Calculated properties

HgMnO₃ (R3̄), neutral vacancy on the O sublattice, 40-atom host supercell
functional: PBE0
calculated max. energy gap near E_F: 2.015 eV
calculated E_LUMO − E_HOMO: 2.015 eV
total magnetic moment per cell: 0.000 μB
largest on-site spin moment: 2.864 μB

Si8Ge3Sn5 (P1)
functional: r²SCAN+SOC
calculated max. energy gap near E_F: 0.257 eV
calculated E_LUMO − E_HOMO: 0.257 eV

Ra₂IrNiO₆ (Fm3̄m), substitutional Cu impurity at the Ni site, 1 out of 4
functional: SCAN0
calculated max. energy gap near E_F: 0.275 eV
total magnetic moment per cell: 19 μB
largest on-site spin moment: 1.805 μB

CdZn₄S₂Te₃ (Cm)
functional: revPBE0
calculated max. energy gap near E_F: 2.158 eV
calculated E_LUMO − E_HOMO: 2.158 eV

InAlPAs (P-4m2), Si substituting for P, 1 in 8
functional: EV93
calculated max. energy gap near E_F: 1.435 eV
calculated E_LUMO − E_HOMO: 0.000 eV

KIn₂ClBr₂ (I4/mmm), neutral vacancy on the Br sublattice, 30-atom host supercell
functional: optB86b-vdW
calculated max. energy gap near E_F: 1.528 eV
calculated E_LUMO − E_HOMO: 0.000 eV

Cs2NaFeBr6 (I4/mmm)
functional: DD-RSH-CAM
remark: not the ground state
calculated max. energy gap near E_F: 4.106 eV
calculated E_LUMO − E_HOMO: 4.106 eV
largest on-site spin moment: 4.391 μB

MnO (R-3m), Bi substituting for Mn, under -3.6% of biaxial strain in the (0001) plane, 1 in 14
functional: DFT (LDA)
remark: doubtful: the moment doesn't fit the electron count, so bands are partly filled on this k-mesh
calculated max. energy gap near E_F: 0.552 eV
calculated E_LUMO − E_HOMO: 0.000 eV
expt.: undoped MnO (manganosite, Fm-3m): band gap = 3.6 eV